- α-cristobalite SiO2(101) with 4.9 Si-CH3 per nm², band of the umbrella of CH3 bonded to Si (8 modes per cell), simulation cell of 1.6 nm²: rev-vdW-DF2 (remark: such values missed their lab check in r2SCAN+rVV10) mean harmonic wavenumber weighted by IR intensity 1251 cm⁻¹